Relaxed structures from a DFT study of the C vacancy at the C core of the Frank partial of vacancy type in SiC (P63mc)

They can include metastable forms and reference structures, such as a clean host or a free molecule. Learned potentials proposed many of the starting structures, and made any amorphous part.

The defect in the dipole's cell (C359Si360, charge -2), relaxed in r2SCAN:
719
Lattice="15.9459 -19.0004 0.0069 16.0182 19.0004 0.1043 0 0 12.3107" pbc="T T T"
C 15.936 -9.075 0.033
Si 14.178 -8.365 0.027
Si 19.472 -8.432 0.049
C 10.726 -3.747 0.047
C 21.251 -8.991 0.051
C 14.196 -6.49 0.052
C 19.48 -6.544 0.071
Si 15.979 -5.927 0.068
Si 21.234 -5.864 0.074
C 16.03 -4.059 0.102
C 21.252 -3.998 0.093
Si 17.791 -3.436 0.107
Si 12.551 -3.327 0.093
C 17.874 -1.564 0.144
C 12.732 -1.509 0.142
Si 21.355 -0.913 0.147
C 9.029 2.935 0.071
C 14.294 3.41 0.146
C 19.49 3.422 0.149
Si 10.744 3.76 0.123
Si 21.245 3.99 0.143
Si 16.027 4.054 0.142
C 10.701 5.622 0.099
Si 7.119 5.759 0.054
C 16.011 5.931 0.116
C 21.275 5.851 0.106
Si 12.459 6.377 0.107
Si 17.768 6.572 0.112
C 7.125 7.669 0.055
C 12.471 8.258 0.089
C 17.77 8.465 0.092
Si 10.661 8.68 0.079
Si 15.992 9.079 0.089
Si 11.007 -0.861 0.228
Si 16.128 -0.936 0.152
C 11.11 0.935 0.225
C 16.126 0.93 0.18
Si 14.382 1.546 0.189
Si 19.533 1.551 0.214
C 21.272 0.917 0.297
Si 9.304 1.103 0.476
Si 6.446 0.292 1.325
C 25.258 0.461 1.35
Si 4.484 -2.285 1.447
C 4.53 -0.344 1.381
Si 0.799 0.323 1.439
C 16.785 -16.753 1.48
C 18.621 -14.2 1.526
C 13.234 -14.039 1.506
Si 15.034 -13.49 1.519
C 15.043 -11.572 1.547
C 9.73 -11.101 1.524
Si 13.287 -10.823 1.541
C 7.945 -8.388 1.51
Si 11.514 -8.148 1.545
C 6.17 -5.665 1.491
Si 7.975 -5.193 1.489
C 8.02 -3.287 1.452
C 2.64 -2.894 1.461
Si 24.227 -1.104 1.54
C 30.894 -0.306 1.547
Si 27.186 0.531 1.484
C 6.352 2.321 1.481
Si 2.675 2.875 1.482
Si 20.414 -13.518 1.551
C 20.403 -11.584 1.574
Si 18.611 -10.996 1.564
C 18.598 -9.095 1.582
C 13.267 -8.935 1.559
C 23.925 -8.744 1.599
Si 16.829 -8.456 1.579
Si 22.119 -8.305 1.595
C 16.843 -6.567 1.604
C 22.117 -6.435 1.609
C 11.52 -6.275 1.563
Si 18.607 -5.935 1.614
Si 13.334 -5.827 1.594
Si 23.865 -5.711 1.6
C 18.645 -4.062 1.64
C 13.395 -3.981 1.636
C 23.843 -3.89 1.598
Si 15.174 -3.414 1.646
Si 20.393 -3.403 1.64
Si 9.877 -3.027 1.598
Si 25.497 -2.977 1.593
C 29.11 -2.933 1.57
C 27.365 2.52 1.567
Si 29.189 3.025 1.582
Si 8.055 3.327 1.595
Si 23.876 3.8 1.578
C 8.027 5.246 1.597
C 23.932 5.646 1.591
Si 25.753 6.004 1.606
Si 9.775 6.097 1.63
Si 20.413 6.51 1.643
C 9.798 7.986 1.618
Si 7.982 8.373 1.6
C 15.124 8.422 1.631
C 20.418 8.393 1.625
Si 23.994 8.727 1.615
Si 13.328 8.938 1.626
Si 18.656 9.081 1.627
C 13.32 10.841 1.607
C 18.645 10.98 1.612
Si 11.511 11.296 1.6
Si 22.207 11.428 1.611
Si 16.861 11.637 1.607
C 11.497 13.214 1.589
C 16.846 13.559 1.589
Si 13.219 14.087 1.583
Si 18.649 14.184 1.587
Si 14.976 16.755 1.562
C 15.277 -1.553 1.69
C 20.489 -1.543 1.68
C 10.134 -1.296 1.712
Si 13.534 -0.922 1.711
Si 18.726 -0.937 1.688
C 13.567 0.923 1.738
C 18.692 0.928 1.744
Si 16.949 1.56 1.721
C 11.676 3.318 1.681
C 16.894 3.438 1.685
C 22.091 3.36 1.687
Si 13.397 3.982 1.68
Si 18.636 4.055 1.684
C 13.371 5.84 1.65
C 18.64 5.932 1.654
Si 15.12 6.533 1.651
Si 11.812 1.49 1.769
Si 22.163 1.514 1.875
Si 24.476 1.274 2.836
C 7.223 -0.393 2.854
Si 3.583 0.303 2.945
Si 8.955 0.836 2.939
C 14.041 -16.693 3.012
Si 15.879 -16.1 3.023
Si 12.383 -13.298 3.05
Si 8.845 -7.844 3.05
C 8.829 -5.954 3.036
Si 5.329 -4.92 3.022
C 5.373 -2.975 2.995
Si 7.231 -2.41 2.96
C 1.721 -0.324 2.97
C 28.059 -0.27 3.046
C 3.591 2.238 3.013
Si 5.418 2.91 3.04
C 15.915 -14.174 3.054
Si 17.718 -13.558 3.068
C 17.718 -11.637 3.096
C 12.384 -11.387 3.075
Si 15.945 -10.97 3.091
Si 21.268 -10.887 3.122
Si 10.637 -10.568 3.066
C 15.936 -9.075 3.111
C 21.253 -8.995 3.129
C 10.6 -8.682 3.078
Si 14.178 -8.365 3.104
Si 19.474 -8.434 3.127
Si 24.799 -8.043 3.139
C 14.195 -6.49 3.13
C 19.481 -6.545 3.149
C 24.8 -6.169 3.138
Si 15.978 -5.927 3.146
Si 10.662 -5.581 3.11
Si 26.522 -5.27 3.135
Si 22.989 -3.316 3.136
C 26.493 -3.338 3.129
Si 28.159 -2.334 3.104
C 23.154 -1.419 3.111
Si 29.964 0.355 3.081
C 8.938 2.829 3.145
C 24.697 3.092 3.096
Si 26.543 3.324 3.116
C 5.386 4.877 3.084
C 26.601 5.246 3.141
Si 7.127 5.739 3.137
Si 23.073 6.331 3.142
C 7.128 7.656 3.138
C 10.664 10.562 3.14
C 15.975 10.981 3.148
Si 14.175 11.551 3.142
Si 19.545 11.596 3.147
C 14.148 13.494 3.125
C 19.537 13.517 3.13
Si 15.932 14.189 3.123
C 15.904 16.118 3.104
Si 17.735 16.753 3.098
Si 21.235 -5.865 3.152
C 16.029 -4.058 3.18
C 21.252 -3.998 3.171
C 10.713 -3.745 3.169
Si 17.789 -3.436 3.185
Si 12.536 -3.328 3.183
C 17.87 -1.563 3.223
Si 10.932 -0.885 3.247
Si 16.122 -0.935 3.231
Si 21.355 -0.913 3.225
C 14.288 3.406 3.223
C 19.491 3.422 3.227
Si 10.686 3.701 3.196
Si 21.246 3.991 3.221
Si 16.022 4.052 3.219
C 10.677 5.588 3.173
C 16.008 5.928 3.193
C 21.275 5.851 3.184
Si 12.444 6.36 3.182
Si 17.766 6.57 3.189
C 12.466 8.248 3.166
C 23.077 8.204 3.151
C 17.768 8.464 3.168
Si 10.658 8.676 3.157
Si 21.322 8.961 3.16
Si 15.99 9.076 3.166
C 21.307 10.85 3.15
C 12.685 -1.507 3.264
C 10.895 0.901 3.26
C 16.116 0.931 3.26
Si 14.367 1.543 3.265
Si 19.533 1.551 3.292
C 21.272 0.917 3.375
Si 6.314 0.237 4.39
C 25.258 0.46 4.427
C 8.002 -3.316 4.521
C 2.626 -2.903 4.537
Si 4.461 -2.298 4.521
C 4.459 -0.356 4.482
Si 0.794 0.322 4.518
C 16.783 -16.754 4.558
C 18.619 -14.201 4.605
C 13.234 -14.039 4.584
Si 15.034 -13.49 4.597
Si 20.413 -13.52 4.629
C 15.043 -11.572 4.624
C 9.731 -11.101 4.602
Si 18.61 -10.997 4.642
Si 13.288 -10.824 4.618
C 13.268 -8.936 4.637
C 7.945 -8.389 4.588
Si 11.515 -8.151 4.625
C 11.523 -6.28 4.647
C 6.166 -5.672 4.568
Si 7.972 -5.211 4.555
C 29.109 -2.934 4.648
Si 24.227 -1.104 4.617
C 30.892 -0.307 4.625
Si 27.186 0.53 4.562
C 6.326 2.279 4.586
C 27.365 2.52 4.645
Si 2.672 2.873 4.56
Si 14.974 16.754 4.64
C 20.402 -11.586 4.652
C 18.599 -9.096 4.66
C 23.926 -8.748 4.676
Si 16.83 -8.456 4.656
Si 22.12 -8.307 4.673
C 16.844 -6.568 4.681
C 22.119 -6.437 4.687
Si 18.608 -5.936 4.691
Si 13.336 -5.83 4.672
Si 23.866 -5.712 4.677
C 18.646 -4.063 4.717
C 13.397 -3.985 4.717
C 23.844 -3.89 4.675
Si 15.174 -3.414 4.724
Si 20.394 -3.404 4.717
Si 9.826 -3.017 4.697
Si 25.497 -2.977 4.67
Si 29.189 3.025 4.66
Si 8.044 3.245 4.676
C 11.65 3.304 4.745
Si 23.876 3.8 4.656
Si 13.382 3.971 4.749
C 8.031 5.197 4.683
C 23.932 5.646 4.669
C 13.362 5.831 4.726
C 18.64 5.932 4.731
Si 25.754 6.003 4.684
Si 9.771 6.078 4.705
Si 15.115 6.528 4.726
Si 20.413 6.51 4.72
C 9.797 7.975 4.696
Si 7.984 8.368 4.677
C 15.121 8.419 4.708
C 20.418 8.392 4.702
Si 23.994 8.726 4.692
Si 13.326 8.934 4.701
Si 18.655 9.079 4.703
C 13.32 10.839 4.683
C 18.643 10.977 4.686
Si 11.511 11.295 4.677
Si 22.204 11.423 4.687
Si 16.859 11.634 4.683
C 11.497 13.213 4.667
C 16.842 13.555 4.665
Si 13.218 14.086 4.66
Si 18.642 14.177 4.663
C 15.27 -1.55 4.769
C 20.489 -1.543 4.757
Si 13.527 -0.917 4.785
Si 18.726 -0.936 4.764
C 13.503 0.926 4.789
C 18.69 0.929 4.82
Si 11.714 1.476 4.797
Si 16.947 1.561 4.794
C 16.893 3.439 4.76
C 22.091 3.36 4.764
Si 18.636 4.055 4.76
C 9.933 -1.199 4.867
Si 22.165 1.514 4.952
C 8.738 -0.145 5.177
C 7.27 -0.596 5.759
Si 24.476 1.275 5.913
Si 7.171 -2.518 6.015
Si 3.557 0.3 6.03
C 14.041 -16.693 6.09
Si 15.877 -16.1 6.102
C 15.914 -14.174 6.132
Si 17.717 -13.558 6.146
Si 12.383 -13.299 6.127
Si 10.637 -10.57 6.144
Si 8.847 -7.846 6.127
C 8.832 -5.952 6.112
Si 5.311 -4.948 6.099
C 5.335 -3.019 6.07
C 1.707 -0.326 6.056
C 28.058 -0.27 6.124
C 3.58 2.236 6.098
Si 5.406 2.907 6.119
C 17.718 -11.637 6.174
C 12.384 -11.387 6.153
Si 15.944 -10.97 6.168
Si 21.268 -10.889 6.198
C 15.937 -9.076 6.189
C 21.254 -8.996 6.207
C 10.6 -8.684 6.157
Si 14.179 -8.366 6.182
Si 19.475 -8.435 6.204
Si 24.799 -8.043 6.216
C 14.197 -6.491 6.208
C 19.482 -6.546 6.226
C 24.801 -6.169 6.215
Si 15.98 -5.928 6.223
Si 21.236 -5.866 6.228
Si 10.662 -5.573 6.184
Si 26.522 -5.27 6.212
C 21.253 -3.999 6.247
C 10.712 -3.72 6.239
Si 22.99 -3.316 6.213
C 26.492 -3.338 6.207
Si 28.159 -2.335 6.182
C 23.155 -1.419 6.187
Si 29.963 0.354 6.16
C 24.697 3.092 6.174
Si 26.543 3.324 6.194
C 5.381 4.874 6.164
C 26.601 5.245 6.218
Si 7.125 5.731 6.208
Si 23.074 6.331 6.22
C 7.129 7.65 6.213
C 12.468 8.249 6.244
C 23.077 8.204 6.229
C 17.768 8.463 6.245
Si 10.658 8.674 6.232
Si 21.322 8.959 6.237
Si 15.99 9.075 6.243
C 10.664 10.561 6.217
C 21.305 10.847 6.228
C 15.975 10.98 6.225
Si 14.175 11.549 6.218
Si 19.538 11.588 6.224
C 14.147 13.492 6.202
C 19.525 13.502 6.207
Si 15.93 14.187 6.2
C 15.901 16.115 6.183
Si 17.729 16.75 6.177
C 16.031 -4.059 6.256
Si 17.79 -3.435 6.261
Si 12.544 -3.333 6.259
C 17.87 -1.562 6.298
C 12.679 -1.51 6.334
Si 16.122 -0.934 6.304
Si 21.357 -0.913 6.301
C 16.101 0.932 6.324
Si 14.347 1.545 6.322
C 8.982 2.854 6.26
C 14.282 3.408 6.292
C 19.492 3.423 6.303
Si 10.72 3.727 6.281
Si 21.246 3.991 6.298
Si 16.019 4.052 6.292
C 10.687 5.597 6.255
C 16.006 5.928 6.269
C 21.275 5.851 6.261
Si 12.45 6.365 6.26
Si 17.765 6.57 6.265
Si 10.951 -0.871 6.363
C 11.028 0.917 6.414
Si 19.535 1.552 6.366
C 21.273 0.917 6.451
Si 9.205 1.003 6.51
Si 6.377 0.208 7.417
C 4.494 -0.363 7.532
C 25.257 0.461 7.505
C 16.781 -16.754 7.638
C 6.164 -5.677 7.645
Si 7.973 -5.221 7.636
C 7.997 -3.324 7.595
C 2.625 -2.904 7.616
Si 4.46 -2.309 7.596
Si 0.79 0.322 7.6
Si 27.185 0.53 7.64
C 6.35 2.282 7.649
Si 2.669 2.875 7.64
C 18.618 -14.2 7.683
C 13.233 -14.04 7.662
Si 15.034 -13.49 7.674
Si 20.41 -13.519 7.706
C 15.042 -11.572 7.702
C 20.401 -11.585 7.73
C 9.73 -11.103 7.679
Si 18.61 -10.997 7.719
Si 13.287 -10.823 7.696
C 18.599 -9.096 7.737
C 13.267 -8.934 7.714
Si 16.83 -8.456 7.734
C 7.946 -8.388 7.666
Si 22.119 -8.306 7.75
Si 11.514 -8.148 7.701
C 11.522 -6.272 7.721
Si 13.339 -5.83 7.749
Si 25.497 -2.976 7.748
C 29.109 -2.934 7.726
Si 24.227 -1.104 7.695
C 30.89 -0.307 7.705
C 27.365 2.52 7.723
Si 29.189 3.025 7.738
Si 23.875 3.8 7.734
C 23.932 5.645 7.747
C 11.496 13.214 7.744
C 16.84 13.555 7.744
Si 13.218 14.086 7.738
Si 18.64 14.174 7.741
Si 14.973 16.754 7.719
C 23.926 -8.746 7.752
C 16.846 -6.568 7.758
C 22.118 -6.436 7.764
Si 18.609 -5.936 7.767
Si 23.866 -5.711 7.755
C 18.648 -4.063 7.793
C 13.401 -3.985 7.792
C 23.843 -3.89 7.753
Si 15.18 -3.416 7.8
Si 20.395 -3.403 7.794
Si 9.819 -3.006 7.775
C 15.275 -1.552 7.842
C 20.492 -1.543 7.833
Si 18.73 -0.936 7.838
Si 8.045 3.295 7.776
C 11.676 3.322 7.833
C 16.893 3.44 7.833
C 22.091 3.36 7.842
Si 13.403 3.985 7.83
Si 18.636 4.055 7.835
C 8.03 5.216 7.764
C 13.371 5.84 7.805
C 18.64 5.932 7.808
Si 25.753 6.002 7.761
Si 9.777 6.089 7.786
Si 15.122 6.533 7.804
Si 20.413 6.51 7.797
C 9.797 7.98 7.774
Si 7.983 8.371 7.752
C 15.124 8.422 7.786
C 20.418 8.392 7.78
Si 23.995 8.726 7.77
Si 13.328 8.937 7.779
Si 18.655 9.078 7.781
C 13.32 10.84 7.761
C 18.642 10.975 7.766
Si 11.511 11.296 7.754
Si 22.203 11.419 7.766
Si 16.859 11.633 7.761
Si 13.538 -0.915 7.862
C 13.56 0.928 7.886
C 18.69 0.929 7.89
Si 11.814 1.504 7.923
Si 16.946 1.562 7.863
C 9.944 -1.176 7.957
Si 22.163 1.514 8.029
C 8.765 -0.069 8.243
C 7.288 -0.563 8.829
Si 24.475 1.274 8.991
C 5.348 -3.006 9.147
Si 7.189 -2.509 9.093
C 1.723 -0.325 9.129
Si 3.584 0.302 9.101
C 14.04 -16.693 9.169
Si 15.876 -16.1 9.18
C 15.914 -14.174 9.21
Si 17.716 -13.557 9.224
Si 12.383 -13.299 9.205
C 12.384 -11.387 9.231
Si 15.944 -10.97 9.246
Si 10.636 -10.57 9.221
C 10.599 -8.685 9.232
Si 8.848 -7.845 9.206
C 8.834 -5.951 9.191
Si 5.317 -4.943 9.177
C 28.058 -0.27 9.202
Si 29.962 0.355 9.239
C 3.591 2.237 9.171
Si 5.418 2.904 9.195
C 5.384 4.875 9.237
C 17.717 -11.636 9.252
Si 21.265 -10.882 9.274
C 15.937 -9.075 9.266
C 21.252 -8.992 9.284
Si 14.179 -8.367 9.259
Si 19.473 -8.433 9.282
Si 24.799 -8.041 9.293
C 14.199 -6.492 9.284
C 19.481 -6.544 9.304
C 24.8 -6.168 9.293
Si 15.982 -5.928 9.3
Si 21.235 -5.865 9.306
Si 10.664 -5.568 9.259
Si 26.522 -5.269 9.29
C 16.035 -4.06 9.331
C 21.253 -3.998 9.325
C 10.713 -3.707 9.307
Si 17.794 -3.436 9.338
Si 12.549 -3.331 9.335
Si 22.99 -3.316 9.291
C 26.492 -3.338 9.285
Si 28.159 -2.334 9.26
C 23.154 -1.419 9.266
C 8.997 2.872 9.34
C 24.696 3.092 9.252
Si 26.543 3.324 9.272
C 26.601 5.245 9.296
C 10.691 5.609 9.334
Si 7.119 5.751 9.287
C 16.012 5.932 9.347
C 21.275 5.851 9.339
Si 23.073 6.331 9.298
Si 12.457 6.372 9.34
Si 17.769 6.572 9.344
C 7.126 7.662 9.287
C 23.077 8.204 9.307
C 12.469 8.254 9.323
C 17.77 8.465 9.324
Si 10.659 8.679 9.311
Si 21.322 8.96 9.316
Si 15.992 9.078 9.321
C 10.664 10.564 9.294
C 21.305 10.848 9.307
C 15.975 10.982 9.303
Si 14.175 11.552 9.297
Si 19.54 11.589 9.302
C 14.148 13.494 9.28
C 19.529 13.507 9.284
Si 15.931 14.189 9.279
C 15.904 16.117 9.261
Si 17.734 16.751 9.256
C 17.88 -1.564 9.372
C 12.693 -1.508 9.406
Si 16.137 -0.934 9.377
Si 21.356 -0.913 9.379
C 16.131 0.931 9.404
Si 14.392 1.551 9.409
Si 19.531 1.551 9.443
C 14.298 3.413 9.371
C 19.489 3.422 9.38
Si 10.738 3.743 9.366
Si 21.245 3.99 9.376
Si 16.03 4.056 9.37
Si 10.976 -0.859 9.461
C 11.055 0.93 9.5
C 21.27 0.917 9.528
Si 9.235 1.03 9.665
Si 6.392 0.234 10.52
C 4.511 -0.355 10.611
C 25.257 0.46 10.583
C 16.785 -16.753 10.713
C 13.233 -14.039 10.74
C 7.946 -8.386 10.744
C 6.168 -5.671 10.723
Si 7.976 -5.213 10.717
C 8.005 -3.312 10.673
C 2.634 -2.899 10.693
Si 4.473 -2.301 10.678
Si 0.8 0.323 10.676
Si 27.185 0.531 10.718
C 6.363 2.297 10.727
Si 2.673 2.875 10.715
C 18.619 -14.199 10.759
Si 15.034 -13.49 10.752
Si 20.411 -13.516 10.782
C 15.043 -11.572 10.78
C 20.401 -11.582 10.805
C 9.73 -11.101 10.757
Si 18.609 -10.995 10.796
Si 13.287 -10.824 10.774
C 18.598 -9.094 10.815
C 13.268 -8.936 10.791
C 23.925 -8.742 10.83
Si 16.829 -8.456 10.812
Si 22.118 -8.304 10.828
Si 11.515 -8.152 10.775
C 16.844 -6.567 10.837
C 22.117 -6.434 10.842
C 11.525 -6.28 10.79
Si 18.608 -5.935 10.846
Si 13.34 -5.831 10.824
Si 23.865 -5.711 10.833
C 23.843 -3.89 10.831
Si 25.497 -2.976 10.826
C 29.11 -2.933 10.804
Si 24.227 -1.103 10.773
C 30.895 -0.306 10.781
C 27.364 2.52 10.801
Si 29.188 3.025 10.816
Si 23.875 3.8 10.811
C 8.026 5.243 10.834
C 23.932 5.646 10.825
Si 25.753 6.003 10.839
Si 7.982 8.377 10.83
Si 23.995 8.727 10.848
C 13.321 10.843 10.839
C 18.643 10.978 10.845
Si 11.511 11.297 10.832
Si 22.205 11.423 10.844
Si 16.86 11.635 10.84
C 11.497 13.215 10.822
C 16.844 13.557 10.822
Si 13.219 14.088 10.816
Si 18.645 14.179 10.82
Si 14.976 16.755 10.797
C 18.646 -4.062 10.872
C 13.406 -3.987 10.863
Si 15.183 -3.416 10.875
Si 20.394 -3.403 10.873
Si 9.828 -3 10.858
C 15.297 -1.554 10.91
C 20.491 -1.543 10.912
Si 13.567 -0.913 10.932
Si 18.728 -0.937 10.919
Si 16.952 1.561 10.95
Si 8.063 3.331 10.854
C 11.696 3.335 10.907
C 16.894 3.439 10.916
C 22.09 3.36 10.919
Si 13.416 3.992 10.909
Si 18.637 4.055 10.916
C 13.378 5.847 10.883
C 18.641 5.932 10.887
Si 9.779 6.101 10.866
Si 15.126 6.537 10.883
Si 20.414 6.51 10.876
C 9.797 7.988 10.851
C 15.126 8.425 10.864
C 20.419 8.392 10.859
Si 13.33 8.941 10.858
Si 18.656 9.08 10.86
C 9.96 -1.167 11.031
C 13.595 0.931 10.953
C 18.693 0.928 10.974
Si 11.857 1.517 11
Si 22.162 1.514 11.107
C 8.792 -0.049 11.365
C 7.319 -0.54 11.93
Si 24.475 1.275 12.068
C 14.041 -16.692 12.245
C 5.361 -2.995 12.227
Si 7.21 -2.491 12.185
C 1.73 -0.322 12.206
Si 3.598 0.306 12.185
C 3.593 2.241 12.245
Si 15.879 -16.1 12.257
C 15.915 -14.173 12.287
Si 17.718 -13.558 12.301
Si 12.382 -13.298 12.283
C 17.718 -11.636 12.329
C 12.384 -11.386 12.308
Si 15.945 -10.97 12.324
Si 10.637 -10.568 12.299
C 10.6 -8.681 12.309
Si 8.845 -7.841 12.285
C 8.831 -5.947 12.272
Si 10.667 -5.582 12.326
Si 5.323 -4.933 12.257
Si 28.159 -2.334 12.338
C 23.154 -1.419 12.344
C 28.059 -0.27 12.279
Si 29.964 0.355 12.315
Si 5.415 2.915 12.268
C 24.696 3.092 12.329
Si 26.543 3.324 12.349
C 5.384 4.883 12.311
C 15.907 16.119 12.339
Si 17.74 16.755 12.334
Si 21.265 -10.881 12.352
Si 24.799 -8.041 12.372
C 24.8 -6.168 12.371
Si 26.522 -5.269 12.368
Si 22.989 -3.316 12.369
C 26.493 -3.338 12.362
C 26.601 5.246 12.374
Si 23.073 6.331 12.375
C 23.077 8.204 12.385
Si 21.323 8.962 12.394
C 10.664 10.565 12.372
C 21.307 10.851 12.385
C 15.976 10.983 12.382
Si 14.176 11.552 12.375
Si 19.543 11.594 12.38
C 14.149 13.495 12.358
C 19.534 13.512 12.362
Si 15.933 14.191 12.357
